DFT results

| compound | space group | method | atomic volume [Å³ per atom] |
|---|---|---|---|
| Ca3Au3PSb2 | P-6 | r²SCAN | 22.7 |